Calculated properties

* Cs2LiIrBr6 (space group P-3m1), (11-20) surface plane, 11.2 Å thick film: GGA-PBEsol ionization energy 5.10 eV
* Y2Rh2Au (space group P4/mbm), (100) surface plane, 10.7 Å thick film: r2SCAN meta-GGA surface energy 1.52 J/m²
* Ca5Pd2 (space group C2/c), (001) surface plane, 11.3 Å thick film: r2SCAN+D3(BJ)-ATM surface energy 0.85 J/m²
* La2ScIr4Sb3 (space group C222), Ag substituting for Ir (site 1 of 3), 1 in 12: HSE06 hybrid DFT substitution energy 1.02 eV
* AgCuGa4 (space group P4/mmm), Pb substituting for Ag, 1 in 4: r2SCAN+rVV10 substitution energy 0.72 eV
* PtAu3 (space group P4/mmm): TM (remark: doubtful: it includes the strain energy of another functional's geometry) formation energy 0.03 eV per atom
* Ta3Ti2WRu6 (space group Imm2): r2SCAN meta-GGA density of states within about 0.4 eV of the Fermi level 0.582 states/eV per atom, energy of mixing from Ta5WRu6 and Ti5WRu6 in the Immm structure 30.32 meV/atom
* P2S3 (space group Pmn2_1), free-standing 2D crystal, 1-layer slab: rVV10 electron affinity 3.82 eV